Calculated properties

crystal & case & method & remark & result \\
\hline
2D heterostructure Mo$_{0.5}$W$_{0.5}$Se$_{2}$/PtSe$_{2}$ & - & HSE06 with r2SCAN's spin-orbit shift & - & calculated bandgap of PtSe$_{2}$ 1.74 eV; calculated bandgap of Mo$_{0.5}$W$_{0.5}$Se$_{2}$ 1.76 eV \\
P-4m2 AlInP2(100) [zincblende (110)] on Fm-3m CeO2(110) & - & r2SCAN+rVV10 with HSE06 band edges & - & valence band offset ΔE$_{v}$ (positive if lower in CeO$_{2}$) 2.54 eV; conduction band offset ΔE$_{c}$ (positive if lower in CeO$_{2}$) 1.25 eV \\
α-BiNbO$_{4}$ & (010)-oriented surface & r2SCAN & - & surface formation energy 0.68 J/m2 \\
Fm$\bar{3}$m SnTe(100)/Fm$\bar{3}$m NaF(100) & - & r2SCAN+rVV10 & - & separation work 0.271 J/m2; shortest film–substrate distance 3.14 Å; interface dipole potential 0.680 eV \\
Im$\bar{3}$m Na(100)/P4$_{2}$/mnm FeF$_{2}$(110) & - & r2SCAN+rVV10 & this method failed a lab check: work of separation & separation work 0.780 J/m2 \\
Pm$\bar{3}$m MgAg(111)/P6$_{3}$/mmc Cd(0001) & - & r2SCAN+rVV10 & - & separation work 1.58 J/m2; shortest film–substrate distance 2.82 Å; work function of MgAg minus that of Cd 0.0955 eV \\
Im-3m V(110) on P-6m2 InSe(0001), fit 2 & - & r2SCAN+rVV10 with HSE06 band edges & this method failed a lab check: a barrier's change between two metals on one substrate & n-type Schottky barrier height 0.555 eV; p-type Schottky barrier height 0.546 eV \\
two-layer BiSe$_{2}$O$_{5}$(OH) slab & - & r2SCAN+rVV10 & - & interfacial work of separation 0.319 J/m2; shear stiffness 35.0 GPa/nm; gap between the layers' outermost nuclei 1.93 Å \\
Pnma Co$_{2}$Si(100)/Fm$\bar{3}$m Th(100) & - & r2SCAN+rVV10 & - & separation work 4.82 J/m2; shortest film–substrate distance 2.56 Å; work function of Co$_{2}$Si minus that of Th 0.537 eV \\
P6$_{3}$/mmc Hf(10$\bar{1}$1)/Cmcm Sr$_{2}$Ta$_{2}$O$_{7}$(010) stack & - & r2SCAN+rVV10 with HSE06 band edges & this method failed a lab check: a barrier's change between two metals on one substrate & n-type Schottky barrier height -0.122 eV; p-type Schottky barrier height 4.48 eV \\
P6/mmm TaB$_{2}$(10$\bar{1}$1)/I$\bar{4}$3m Ca$_{4}$Al$_{6}$O$_{13}$(100), fit 2 & - & r2SCAN+rVV10 & this method failed a lab check: work of separation & separation work 0.849 J/m2 \\
Pnma ThSe$_{2}$(001)/R$\bar{3}$c ZnCO$_{3}$(10$\bar{1}$4) junction & - & r2SCAN+rVV10 with HSE06 band edges & - & valence band offset ΔE$_{v}$ (positive if lower in ZnCO$_{3}$) 3.39 eV; conduction band offset ΔE$_{c}$ (positive if lower in ZnCO$_{3}$) -1.40 eV \\